We ran PBEsol on tetragonal Al2HfO6Pb in P4/mmm (under 4 GPa) and found that its calculated smallest valence-to-conduction band gap at the same k-point is 3.053 eV.